Task: estimate the PBEsol result for ordered YAs0.25P0.75 [Pm-3m].
Answer: volumetric mass density 4.844 g/cm³, nearest-neighbor distance averaged over all atoms 2.820 Å, length of lattice vector a 5.640 Å, average distance from As to its 6 nearest neighbors 2.820 Å and average distance from P to its 6 nearest neighbors 2.820 Å

Task: estimate the PBEsol+D3(BJ) result for InAl2As3 [P3m1].
Answer: me* 0.07 m_e

Q: What does PBEsol give for magnesium metasilicate [R-3c] (remark: doubtful)?
A: The direction-averaged hole mass mh (harmonic mean) is 3.015 m_e.

Q: What does PBEsol give for SrCaCd4P4 [C2/m]?
A: The volumetric mass density is 5.182 g/cm³, the nearest-neighbor distance averaged over all atoms is 2.683 Å, the length of lattice vector a is 15.96 Å, the unit-cell parameter b is 4.288 Å, the c is 7.417 Å and the angle between the a and c axes of the conventional cell is 117.7 deg.

Q: What does LDA give for ScPt2 [Fd-3m]?
A: The B0 is 218 GPa.

Task: estimate the PBEsol+SOC result for fcc iridium (+3.6% uniaxial strain along [001]).
Answer: density of states within about 0.2 eV of the Fermi energy 0.956 states/eV per atom, mean carrier speed at the Fermi energy 7.097 10⁵ m/s, energy difference ΔE with respect to the unstrained lattice 26.02 meV atom⁻¹ and uniaxial normal stress (compression negative) 16.39 GPa

Q: What does r2SCAN give for Ru2Al3 [I4/mmm]?
A: The (ρλ)_c is 31.25 10⁻¹⁶ Ω m².

Q: What does PBEsol give for W2CSi [P-6m2]?
A: The directionally averaged resistivity–mean free path product is 15.23 10⁻¹⁶ Ω m², the in-plane ρ0 × λ (⊥ c) is 19.23 10⁻¹⁶ Ω m², the (ρλ)_c is 10.76 10⁻¹⁶ Ω m², the Poisson's ratio (Hill) is 0.252, the polycrystalline P-wave velocity is 6.281 km s⁻¹ and the transverse sound velocity vt of the polycrystalline aggregate is 3.615 km s⁻¹.

In experiments on unstrained CdTe (zincblende, F-43m), the band gap is 1.49 eV (298 K, direct).
Q: What does HSE06 give for sphalerite-type cadmium telluride (+2.4% uniaxial strain along [110], other dimensions held)?
A: The computed Eg (direct) is 1.437 eV.

Q: What does PET-MAD-S 1.6 (machine-learned potential) give for TaVN [P3m1] (remark: without LO-TO splitting)?
A: The top zone-centre optical mode is 560 1/cm.

Task: estimate the PET-OMAD-S (machine-learned potential) result for K4Mg4SbP3 [I4mm].
Answer: Voigt–Reuss–Hill shear modulus 17.74 GPa, VRH Young's modulus 43.67 GPa, maximum zone-centre phonon frequency ω_max of the modelled cell 328.7 1/cm, excess enthalpy over a mechanical mixture of P4/nmm KMgSb and P4/nmm KMgP 16.07 meV atom⁻¹, Poisson's ratio (Hill) 0.231 and polycrystalline P-wave velocity 4.535 km s⁻¹

Task: estimate the LDA (VWN) result for Zr2Ni [I4/mcm] (at 6 GPa).
Answer: density of states within about 0.2 eV of the Fermi energy 0.975 states/eV per atom

Task: estimate the PBEsol result for InGa3P4 [P-4m2].
Answer: direction-averaged hole mass mh (harmonic mean) 0.195 m_e, Voigt–Reuss–Hill shear modulus 46.18 GPa, VRH Young's modulus 116.0 GPa, C11 149.2 GPa and C12 29.74 GPa

Q: What does PBEsol give for KCuTe [P4/nmm]?
A: The volumetric mass density is 4.887 g/cm³, the nearest-neighbor distance averaged over all atoms is 2.916 Å, the length of lattice vector a is 4.517 Å, the c is 7.669 Å and the mean Cu-site bond distance (CN = 4) is 2.688 Å.

Task: estimate the HSE06@PBE result for antifluorite sodium sulphide [Fm-3m] (-2% biaxial strain in the (001) plane).
Answer: computed Eg (direct) 3.577 eV

Task: estimate the PBEsol result for B2 RuGa [Pm-3m].
Answer: electron-phonon coupling constant λ 0.569 and electron MFP at 300 K 5.577 nm